compound & space group & method & result \\
\hline
Fe2GeSi & P4/mmm & DFT-r2SCAN & occupation n_3d per Fe atom 7.2; iron 3d band centre (filled states only, Fermi level at zero) -2.34 eV; occupation n_4s per Ge atom 1.3; germanium 4s band centre (filled states only, Fermi level at zero) -10.63 eV; occupation n_4p per Ge atom 2.8; germanium 4p band centre (filled states only, Fermi level at zero) -5.91 eV \\
cubic MoMn2Co & No. 225 & DFT-r2SCAN & occupation n_4d per Mo atom 5.4; molybdenum 4d band centre (filled states only, Fermi level at zero) -2.95 eV; occupation n_3d per Mn atom 5.8; manganese 3d band centre (filled states only, Fermi level at zero) -2.42 eV; occupation n_3d per Co atom 7.8; cobalt 3d band centre (filled states only, Fermi level at zero) -1.94 eV \\